DFT results

compound & symmetry & method & result & expt. \\
\hline
YTeF & Cmcm & hybrid DFT (HSE06) & calculated minimum direct band gap 2.73 eV; bandgap calculated with spin–orbit coupling (SOC) 2.04 eV & - \\
ordered AgTe$_{0.5}$S$_{1.5}$ & Cc & hybrid DFT (HSE06) & calculated minimum direct band gap 1.95 eV & - \\
MgHg4Te5 & I-4m2 & hybrid DFT (HSE06) & calculated minimum direct band gap 0.43 eV & - \\
Na$_3$BN$_2$ & P2$_1$/c & hybrid DFT (HSE06) & calculated minimum direct band gap 3.08 eV & - \\
Li2TiO3 & C2/c & hybrid DFT (HSE06) & calculated minimum direct band gap 4.18 eV; theoretical density 3.55 g/cm^3; formation energy with respect to competing phases 9 meV atom⁻¹ & Li2TiO3 (β, C2/c): density 3.411 g/cm³ (ceramic, biphasic sample, nominal 90 mol% Li2TiO3 in Li4SiO4, XRD Rietveld refinement) \\
ordered Mg$_{0.5}$Cd$_{0.5}$GeP$_2$ & I-4 & hybrid DFT (HSE06) & calculated minimum direct band gap 2.19 eV; bandgap calculated with spin–orbit coupling (SOC) 2.18 eV; theoretical density 3.79 g/cm^3; formation energy with respect to competing phases -1 meV atom⁻¹ & - \\
CuPt-ordered Ga$_{0.5}$Al$_{0.5}$As & - & hybrid DFT (HSE06) & calculated minimum direct band gap 1.77 eV; bandgap calculated with spin–orbit coupling (SOC) 1.66 eV & - \\
ZrBaTeO$_6$ & P312 & hybrid DFT (HSE06) & calculated minimum direct band gap 4.37 eV; bandgap calculated with spin–orbit coupling (SOC) 4.37 eV & - \\